Q: What does r2SCAN+rVV10 give for silver diphosphide (#14)?
A: The total magnetic moment per atom is 0.00 μB per atom.

Task: estimate the r²SCAN result for AlNb6Pt(111) surface (#200).
Answer: workfunction 3.93 eV

Task: estimate the r²SCAN result for AlCsF6Mg (#74).
Answer: total magnetic moment per atom 0.00 μB per atom

Task: estimate the r2SCAN+rVV10 result for HfS3Sn(103) surface (#62).
Answer: E_surf 0.30 J/m^2

Task: estimate the r²SCAN result for Ca2LiN2Ni (#136).
Answer: bulk modulus B 83 GPa

Q: What does HSE give for Cs2SnCl4 (Fmm2)?
A: The computed min. direct gap is 2.51 eV.

Q: What does r2SCAN+rVV10 give for InO6W2 (#225)?
A: The shear modulus is 109 GPa and the modulus of elasticity in tension is 285 GPa.

Task: estimate the r²SCAN result for RbSrBiO3 (P213).
Answer: formation energy from the elements -1.88 eV atom⁻¹

Q: What does r²SCAN give for the (0001) surface of In2AlF9 (P321)?
A: The E_surf is 0.88 J/m^2.

Task: estimate the G0W0@r2SCAN result for GeO8Zr3 (#121).
Answer: Nv*K* (holes, G_0W_0) 1.6, mh* (G0W0, lightest direction) 2.49 m_e, maximum directional hole effective mass (G₀W₀) 2.78 m_e, assured G₀W₀ valence-band complexity factor 1.6 and assured hole density-of-states effective mass (G0W0) 3.64 m_e

Task: estimate the HSE06+D3 result for aluminum monoselenide (#194).
Answer: computed min. direct gap 3.05 eV, computed electronic band gap Eg with SOC included 1.60 eV, crystal density 3.69 g/cm^3 and energy relative to the most stable decomposition products 40 meV per atom

Task: estimate the r2SCAN+rVV10 result for Cs3F10KNa2O2Y2 (#15).
Answer: total magnetic moment per atom 0.00 μB per atom

Task: estimate the r²SCAN result for AsSr2 (#166) (spin-orbit: if heavy).
Answer: r2SCAN resistivity of a square wire of width 8 nm at 300 K, including any spin-orbit correction 81.5 μΩ-cm

Q: What does r2SCAN+U, at 0 K, by one route give for bismuth zinc titanate (#107)?
A: The spontaneous polarization is 152.6 μC cm⁻².

Q: What does HSE06+D3, of the electrons alone, at long wavelengths give for IrS2SeY (#62)?
A: The birefringence δ is 0.426 and the real part of the refractive index is 3.277.

Task: estimate the r²SCAN result for F3NY2(100) surface (#115).
Answer: E_surf 0.86 J/m^2